Within r2SCAN, orthorhombic YB in Cmcm, No. 63 is found to have a resistivity at 300 K (a) of 36 μΩ cm, a resistivity at 300 K (b) of 28 μΩ cm and a resistivity at 300 K (c) of 14 μΩ cm.
Within r²SCAN+SOC, electrons in CuInGeSe4 in I-4 is found to have a Seebeck coefficient at 900 K (doping 1e+18 per cm³) of -459 μV/K, a Seebeck coefficient at 900 K (doping 1e+19 per cm³) of -278 μV/K, a Seebeck coefficient at 900 K (doping 1e+20 per cm³) of -158 μV/K and a Seebeck coefficient at 900 K (doping 1e+21 per cm³) of -101 μV/K.
monoclinic SrAgVO4 in P21/m, No. 11 was studied in r2SCAN (remark: has imaginary modes), where its most imaginary phonon frequency equals -39 cm-1, its highest phonon frequency equals 921 cm-1 and its highest longitudinal phonon frequency at gamma equals 921 cm-1.
Within HSE06+SOC, hole carriers in trigonal LaPdSbO6 in P312, No. 149 is found to have a Seebeck coefficient at 900 K (doping 1e+18 per cm³) of 847 μV/K, a Seebeck coefficient at 900 K (doping 1e+19 per cm³) of 649 μV/K, a Seebeck coefficient at 900 K (doping 1e+20 per cm³) of 451 μV/K and a Seebeck coefficient at 900 K (doping 1e+21 per cm³) of 255 μV/K.
Within r2SCAN, monoclinic Ag2MoTe4O12 in C2/c, No. 15 is found to have an energy above hull of 0.0 meV/atom, a cohesive energy of 4.03 eV/atom, a density of 5.96 g/cm³ and a formation energy with spin-orbit coupling of -1.144 eV/atom.
monoclinic Y(SeO4)F in C2/m, No. 12 was studied in r2SCAN, where its isochoric specific heat at 298 K equals 0.523 J/(g K).
Within r²SCAN+SOC, hole carriers in trigonal BaAg2MgV2O8 in P-3, No. 147 is found to have a Seebeck coefficient at 300 K (doping 1e+18 per cm³) of 804 μV/K, a Seebeck coefficient at 300 K (doping 1e+19 per cm³) of 606 μV/K, a Seebeck coefficient at 300 K (doping 1e+20 per cm³) of 407 μV/K and a Seebeck coefficient at 300 K (doping 1e+21 per cm³) of 208 μV/K.
Within r2SCAN, KHTeOF4 in P21 is found to have an elastic constant (C11) of 44.3 GPa, an elastic constant (C12) of 14.2 GPa, an elastic constant (C13) of 15.9 GPa, an elastic constant (C22) of 30.7 GPa, an elastic constant (C23) of 11.5 GPa and an elastic constant (C33) of 33.9 GPa.
monoclinic NaNO in P21/c, No. 14 was studied in r2SCAN, where its electronic permittivity equals 2.51, its ionic permittivity equals 4.41, its refractive index equals 1.58, its birefringence equals 0.168, its reflectance below the gap equals 0.051 and its electronic polarisability equals 2.77 Å³ per formula unit.
Within r2SCAN, the germanium 3d core state in tetragonal Rh4Zn2GaGe in P4/mmm, No. 123 (reference: germanium, in space group 227) is found to have a binding energy from the Fermi level of 29.66 eV, a binding energy shift of 0.30 eV, an initial state part of the shift of 0.56 eV and a screening part of the shift of -0.26 eV.
tetragonal ordered Sr0.8Ca0.2F2 in I4/m, No. 87 (at 300 K) was studied in r2SCAN, where its median free path (heat carriers) equals 26 nm, its median speed (heat carriers) equals 2.8 km/s and its median lifetime (heat carriers) equals 8.1 ps.
BaBi2O6 in P-31m was studied in r2SCAN, where its rms displacement at 298 K (Ba, c) equals 0.086 Å, its rms displacement at 298 K (Ba, perpendicular to c) equals 0.114 Å, its rms displacement at 298 K (Bi, c) equals 0.098 Å, its rms displacement at 298 K (Bi, perpendicular to c) equals 0.077 Å, its rms displacement at 298 K (O, c) equals 0.114 Å and its rms displacement at 298 K (O, perpendicular to c) equals 0.110 Å.
Within r²SCAN+U, rhombohedral SrMn(SeO4)2 in R-3, No. 148 is found to have a vibrational free energy (50 K) of 69 meV/atom, a vibrational free energy (100 K) of 66 meV/atom, a vibrational free energy (200 K) of 54 meV/atom, a vibrational free energy (298 K) of 34 meV/atom, a vibrational free energy (600 K) of -63 meV/atom and a vibrational free energy (1000 K) of -246 meV/atom.
The oxygen 1s core state in triclinic copper tungstate was studied in HSE06, where its binding energy from the valence band top equals 526.94 eV.
rhombohedral CdInAsS in R3m, No. 160 was studied in r²SCAN+rVV10 and r²SCAN, where its electron Frohlich coupling equals 0.176, its electron polaron binding equals 5.8 meV, its electron polaron mass equals 0.064 m_e, its hole Frohlich coupling equals 0.453, its hole polaron binding equals 15 meV and its hole polaron mass equals 0.50 m_e.
LaTaON2 in P21/c was studied in r2SCAN, where its electron Frohlich coupling equals 1.33, its electron polaron binding equals 99 meV, its electron polaron mass equals 0.93 m_e, its hole Frohlich coupling equals 2.30, its hole polaron binding equals 172 meV and its hole polaron mass equals 3.6 m_e.